## NbWS$_{4}$ (niobium tungsten sulfide) in P2/m
SCAN+rVV10 results
remark: doubtful: it includes the strain energy of another functional's geometry
energy of mixing ΔE$_{mix}$ (reference states: NbS$_{2}$ and WS$_{2}$, both in space group R-3m): 5.313 meV atom⁻¹